Computed values

| Compound | Space group | System | Functional | Remark | Result |
|---|---|---|---|---|---|
| (0001) face of ruthenium with 25% of its hcp hollows filled by oxygen in a 2×2 superstructure | - | C atom (bonded to 2 H and 2 C; one of 2 alike) of intact adsorbed BuNH2, coverage 0.99 per nm² | RPBE ΔSCF on r2SCAN+rVV10 geometries | not checked against measurements; the hole is probably overscreened in this small cell | core-level C 1s binding-energy shift (relative to C bonded to 2 H and 2 C in gaseous BuNH2, 1.52 and 1.52 Å from its heavy neighbours, after adding the adsorbate-free surface's work function) -0.54 eV |
| clean (0001) face of Al₂O₃ in the alpha phase | - | C atom (in C8H24N4Ta; bonded to 3 H and N; one of 8 alike) of reacted Ta(NMe2)5 (split into C8H24N4Ta (on Al and O) and C2H6N (on Al)), coverage 0.73 per nm² | PBEsol ΔSCF on r2SCAN+rVV10 geometries | not checked against measurements; other products may be lower | core-level C 1s binding-energy shift (relative to C bonded to 3 H and N in gaseous Ta(NMe2)5) 0.30 eV |
| a-HfO₂ functionalized with OH at 6.7 groups/nm² | - | C atom (bonded to 2 H and 2 C; level with the adsorbate-free surface's top heavy atom) of intact adsorbed BuSH, coverage 0.84 per nm² | PBEsol ΔSCF on r2SCAN+rVV10 geometries | not checked against measurements; one small patch, and a learned potential made the glass | core-level C 1s binding-energy shift (relative to C bonded to 2 H and 2 C in gaseous BuSH, 1.52 and 1.53 Å from its heavy neighbours) -1.40 eV |
| a-SiO₂ functionalized with OH at 4.1 groups/nm² | - | C atom (in C6H16NSi; bonded to H, N and 2 C; one of 2 alike) of reacted SiH3(NiPr2) (split into C6H16NSi (on O) and H (on Si)), coverage 0.69 per nm² | HSE06 ΔSCF on r2SCAN+rVV10 geometries | not checked against measurements; one small patch, and a learned potential made the glass; the surface is metastable, as it has a lower form; other products may be lower | core-level C 1s binding-energy shift (relative to C bonded to H, N and 2 C in gaseous SiH3(NiPr2)) 0.16 eV |
| pristine TiN (100) facet | - | C atom (in C5H5; bonded to H and 2 C; one of 3 alike) of the adsorbed product of the step RuCp2 → Ru(C5H5)* + C5H5*, coverage 0.86 per nm² | PBEsol ΔSCF on r2SCAN+rVV10 geometries | not checked against measurements; the product may have lower forms | core-level C 1s binding-energy shift (relative to C bonded to H, 2 C and Ru in gaseous RuCp2, after adding the adsorbate-free surface's work function) -2.83 eV |
| bare amorphous InGaZnO4 | - | C atom (bonded to 3 H and In; C-In 2.16 Å) of intact adsorbed (3-dimethylaminopropyl)dimethylindium, coverage 0.86 per nm² | HSE06 ΔSCF on r2SCAN+rVV10 geometries | not checked against measurements; one small patch, and a learned potential made the glass; partly dissociated, with a bond stretched by over 18%; at best metastable, as a reacted form is lower | core-level C 1s binding-energy shift (relative to C bonded to 3 H and In in gaseous InMe2(dmp)) 1.41 eV |
| adsorbate-free Ir(111) | - | C atom (in C14H17Ru; bonded to 3 H and C) of the adsorbed product of the step Ru(EtCp)2 → C14H17Ru* + H* (Ru(EtCp)2 dissociates at a C-H bond of an ethyl's CH3), coverage 0.98 per nm² | PBEsol ΔSCF on r2SCAN+rVV10 geometries | not checked against measurements; the product may have lower forms | core-level C 1s binding-energy shift (relative to C bonded to 3 H and C in gaseous Ru(EtCp)2, after adding the adsorbate-free surface's work function) -0.21 eV |
| amorphous Si₃N₄ (NH₂: 4.3 nm⁻², NH: 4.3 nm⁻²) | - | C atom (bonded to 3 H and Al; one of 2 alike) of intact adsorbed AlMe2Cl, coverage 0.86 per nm² | HSE06 ΔSCF on r2SCAN+rVV10 geometries | not checked against measurements; one small patch, and a learned potential made the glass; the surface is metastable, as it has a lower form | core-level C 1s binding-energy shift (relative to C bonded to 3 H and Al in gaseous AlMe2Cl) -2.84 eV |
| pristine RuAl (110) facet | - | C atom (bonded to 2 H and O, and to 2 Ru of the surface) of intact adsorbed HCHO, coverage 1.00 per nm² | RPBE ΔSCF on r2SCAN+rVV10 geometries | not checked against measurements | core-level C 1s binding-energy shift (relative to C bonded to 2 H and O in gaseous HCHO, after adding the adsorbate-free surface's work function) -4.30 eV |
| adsorbate-free Cu(111) | - | C atom (in C4FeO4; bonded to O and Fe; one of 2 alike) of reacted Fe(CO)5 (split into C4FeO4 (on Cu) and CO (on Cu)), coverage 1.14 per nm² | r2SCAN ΔSCF on r2SCAN+rVV10 geometries | not checked against measurements; other products may be lower | core-level C 1s binding-energy shift (relative to C bonded to O and Fe in gaseous Fe(CO)5, the mean over its unlike such atoms, after adding the adsorbate-free surface's work function) -3.08 eV; initial-state part of the C 1s shift (relative to C bonded to O and Fe in gaseous Fe(CO)5, the mean over its unlike such atoms, after adding the adsorbate-free surface's work function) -0.51 eV; final-state (screening) part of the C 1s shift (relative to C bonded to O and Fe in gaseous Fe(CO)5, the mean over its unlike such atoms, after adding the adsorbate-free surface's work function) -2.57 eV |
| cubic C | Fd3̄m | As-O pair (As_C–O_C), charge +1, atom: C with 1 O at 1.42 Å and 3 C at 1.49 to 1.59 Å, 1.4 Å from the defect | HSE06 ΔSCF on r2SCAN geometries | such values missed their lab check | core-level C 1s binding-energy shift (relative to the perfect crystal) 2.85 eV |
| bare C54-phase TiSi₂(001) | - | C atom (bonded to 3 H and Si; one of 2 alike) of intact adsorbed SiMe2(NMe2)2, coverage 0.64 per nm² | PBEsol ΔSCF on r2SCAN+rVV10 geometries | not checked against measurements; the thin slab distorts; the surface is metastable, as it has a lower form; the hole is probably overscreened in this small cell | core-level C 1s binding-energy shift (relative to C bonded to 3 H and Si in gaseous SiMe2(NMe2)2, after adding the adsorbate-free surface's work function) -0.70 eV |
| adsorbate-free Mo(110) | - | C atom (in C8H13Pt; bonded to H and 2 C, and to 3 Mo of the surface; one of 2 alike) of the adsorbed product of the step Pt(MeCp)Me3 → Pt(MeCp)Me2* + Me*, coverage 0.89 per nm² | RPBE ΔSCF on r2SCAN+rVV10 geometries | not checked against measurements; the product may have lower forms | core-level C 1s binding-energy shift (relative to C bonded to H, 2 C and Pt in gaseous Pt(MeCp)Me3, 1.43, 1.43 and 2.33 Å from its heavy neighbours, after adding the adsorbate-free surface's work function) -1.10 eV |
| hydroxyl-covered wurtzite-type ZnO(0001) bearing 5.6 bridge-bonded OH groups per square nanometer | - | C atom (bonded to 3 H and C) of intact adsorbed acetic acid, coverage 0.92 per nm² | r2SCAN ΔSCF on r2SCAN+rVV10 geometries | not checked against measurements; the slab has an unscreened polarization field; at best metastable, as a reacted form is lower; a bond of the surface opens | core-level C 1s binding-energy shift (relative to C bonded to 3 H and C in gaseous AcOH) -3.53 eV; initial-state part of the C 1s shift (relative to C bonded to 3 H and C in gaseous AcOH) -2.14 eV; final-state (screening) part of the C 1s shift (relative to C bonded to 3 H and C in gaseous AcOH) -1.39 eV |
| adsorbate-free Al(111) | - | C atom (in C2H6N; bonded to 3 H and N; one of 2 alike) of the adsorbed product of the step Hf(NMe2)4 → Hf(NMe2)3* + NMe2*, coverage 0.91 per nm² | RPBE ΔSCF on r2SCAN+rVV10 geometries | not checked against measurements; the product may have lower forms | core-level C 1s binding-energy shift (relative to C bonded to 3 H and N in gaseous Hf(NMe2)4, after adding the adsorbate-free surface's work function) -1.35 eV |
| (111) face of silicon whose topmost atoms each carry a single hydrogen atom | - | C atom (in C2H5O2; bonded to 3 H and C) of reacted acetic acid (turned into C2H5O2 (with H from the slab, on Si)), coverage 0.87 per nm² | HSE06 ΔSCF on r2SCAN+rVV10 geometries | not checked against measurements; other products may be lower | core-level C 1s binding-energy shift (relative to C bonded to 3 H and C in gaseous AcOH) -1.56 eV |
| nitrided SiO2 on the polar faces of 4H-SiC | - | C atom (bonded to 4 Si at 1.87 to 1.94 Å; 1.4 Å into the 4H-SiC from the interface at the Si face (0001) of 4H-SiC) in a stack | r2SCAN ΔSCF on HSE06 geometries | atoms' shifts narrowly missed their lab check; one small model of the interface | core-level C 1s binding-energy shift (relative to the mean line inside the 4H-SiC) 0.05 eV |
| adsorbate-free W(110) | - | C atom (bonded to H, N and C, and to W of the surface; one of 2 alike) of intact adsorbed 1,3-dimethylimidazol-2-ylidene, coverage 0.88 per nm² | RPBE ΔSCF on r2SCAN+rVV10 geometries | not checked against measurements | core-level C 1s binding-energy shift (relative to C bonded to H, C and N in gaseous IMe, after adding the adsorbate-free surface's work function) -0.86 eV |